Computed values

formula; symmetry; case; functional; remark; result; lab value
PtIr₅Mo₂; Amm2; Ti substituting for Mo (site 2 of 2), 1 out of 8; r2SCAN; -; "cell length a 4.408 Å; b-axis lattice constant 5.523 Å; cell length c 9.528 Å; doped-site bond distance d_avg, averaged over the 12 nearest neighbours 2.744 Å; relative change in mean atomic volume -0.107 %"; -
high-pressure clinoenstatite (magnesium metasilicate); C2/c; Fe substituting for Si, 25% Fe doping; r2SCAN+rVV10; doubtful; theoretical largest gap near E_F 2.124 eV; undoped MgSiO3 (enstatite, Pbca): band gap = 8.8 eV (300 K, normal-incidence specular reflectance)
Sn₂PdLa₈; C2/m; (001) slab, 6.4 Å slab; PBEsol; -; electron work function 3.13 eV; -
Sc₃AsTe; P2₁/m; -; TM; -; N(E) within ~0.2 eV of E_F 0.817 states/eV per atom; -
bcc gold; -; -; r2SCAN+D3(BJ)-ATM; -; N(E) within ~0.4 eV of E_F 0.265 states/eV per atom; -
In₃PtSc₄; P4/mmm; -; TM; -; N(E) within ~0.4 eV of E_F 0.814 states/eV per atom; -
ZnCaAsCl; -; Se substituting for Cl in a sheet, 1 out of 8; r2SCAN; doubtful: the moment doesn't fit the electron count, so bands are partly filled on this k-mesh; "net magnetic moment of the simulation cell (spin only) 0.555 Bohr magnetons; largest single-site spin moment (m_max) 0.053 Bohr magnetons"; -
AlGa₄Ni; I4/mcm; In substituting for Ga, 1 out of 16; r2SCAN+SOC; -; ΔE_sub 0.40 eV; -
Cu₂Au; I4/mmm; -; r2SCAN+SOC; -; N(E) within ~0.4 eV of E_F 0.297 states/eV per atom; -
Cu₂Ni₂Co; P-3m1; -; HSE06; doubtful: the cells may be in different spin or electronic states, so their differences needn't come from the stated change; "N(E) within ~0.4 eV of E_F 0.437 states/eV per atom; electron spin polarization in an energy window around E_F -51.28 %; largest single-site spin moment (m_max) 2.134 Bohr magnetons"; -
Pd5BiSe; P4/mmm; -; PBEsol; -; N(E) within ~0.4 eV of E_F 0.612 states/eV per atom; -
Sc₆Ge₂PTe₃; C2/m; (010) slab, 11.8 Å slab; r2SCAN+D3(BJ)-ATM+SOC; -; electron work function 3.99 eV; -
Al₂In₃N₃P₂; Cm; Pb substituting for In (site 2 of 3), 1 out of 9; WC; doubtful: it includes the strain energy of another functional's geometry; ΔE_sub 1.81 eV; -
CrCsP₂S₇; C2; N substituting for S (site 4 of 4), 1 out of 28; r2SCAN; -; "cell length a 8.568 Å; b-axis lattice constant 9.647 Å; cell length c 6.960 Å; mean shortest interatomic distance from the doping site 1.639 Å; relative change in mean atomic volume -0.596 %"; -
Zn₂SnCdTe₄; I-4; Ga substituting for Cd, 1 out of 4; PBEsol; -; theoretical energy separation between the highest filled and lowest empty states 0.000 eV; -
GaIn₂La₃; P-3m1; (10-10) slab, 14.1 Å slab; r2SCAN+SOC; -; electron work function 3.03 eV; -
Ga₂PtRhTi₂; P-6m2; -; LAK; -; N(E) within ~0.4 eV of E_F 0.590 states/eV per atom; -
Co₇Ti₄Ge₃Si₃; R3m; neutral Ge-on-Co antisite defect (6-fold site), simulation box of 34 atoms; LAK; -; N(E) within ~0.4 eV of E_F 0.705 states/eV per atom; -
CdTlAsBr₆; P312; (11-20) slab, 13.9 Å slab; r2SCAN; -; "average nearest-neighbor distance 2.578 Å; slab thickness between the outermost nuclei 16.07 Å; shortest interatomic distance d_min 2.342 Å"; -
Ni₄Ta₃; I4/mmm; (100) slab, 4.7 Å slab; r2SCAN+rVV10; -; N(E) within ~0.2 eV of E_F 1.101 states/eV per atom; -
MoBa₂O₄; I4/mmm; -; OFR2; -; theoretical band gap E_g 0.00 eV; -
AlGa₃BAs₅; Imm2; (100) slab, 3.8 Å slab; HSE06; -; electron affinity χ 3.55 eV; -
CoIrLaP₂; I-4m2; As substituting for P, 10% As doping; HSE06; -; N(E) within ~0.4 eV of E_F 0.332 states/eV per atom; -
ReTa₃S₆Se₂; Cm; P substituting for Se, 1 out of 4; vdW-DF-cx; doubtful: it includes the strain energy of another functional's geometry; ΔE_sub 1.34 eV; -
K2Cu3Ge5O14; P-1; neutral O vacancy (site 1 of 7), 48-atom cell, from the pure elements; SevenNet-l3i5 (machine-learned potential); -; defect formation energy 2.42 eV; -
Y2Pt4Ge3Si; P-4m2; neutral Ge interstitial, 30-atom cell, from the pure elements; PBEsol; -; defect formation energy 2.48 eV; -
SrPdSb; I41md; -; PBEsol; -; bulk modulus K 65 GPa; -
AlTa₂Ti₂C₃; P3m1; O substituting for C (site 4 of 6), 16.7% O doping; HSE06; -; N(E) within ~0.4 eV of E_F 0.261 states/eV per atom; -
Y₄Si₃; I-43d; neutral O at an interstitial site, 28-atom simulation cell, Si-rich chemical potentials; BEEF-vdW; doubtful: it includes the strain energy of another functional's geometry; defect formation energy -3.59 eV; -
RuMg₂H₆; Fm-3m; (111) slab, 15.2 Å slab; r2SCAN; -; surface energy σ 0.54 J m⁻²; -
MnInF₃; Ama2; -; optB88-vdW; "not the ground state; doubtful: it includes the strain energy of another functional's geometry"; E_form -2.19 eV atom⁻¹; -
ordered GaSe₀.₅S₀.₅; R3m; two-dimensional crystal, 3L; r2SCAN+D3(BJ); -; theoretical smallest direct gap 1.986 eV; -